Simulation summary

We ran DFT-HSE06 on Ta on Al's site in alpha-Al2O3 (R-3c) (charge 0, spin 1, about C3 symmetry, nucleus: Al with 6 O at 1.84 to 2.00 Å, 3.5 Å from the atom with the most spin, mean of 3 alike) (remark: the isotropic part lacks core polarization) and found that its isotropic ²⁷Al HFCC is 9.64 MHz and its axial part b of the aluminum-27 hyperfine interaction (A∥ = A_iso + 2b) is 0.78 MHz.
When the (Ca(Al) + Ti(Al)) complex in aluminum nitride (charge -1, spin 1/2, about Cs symmetry, nucleus: Al with 4 N at 1.86 to 1.90 Å, 3.12 Å from the atom with the most spin, mean of 2 alike) is calculated with DD-PBE0 on HSE06 geometries (remark: the isotropic part lacks core polarization), the isotropic ²⁷Al HFCC is 7.53 MHz and the axial part b of the aluminum-27 hyperfine interaction (A∥ = A_iso + 2b) is 0.87 MHz.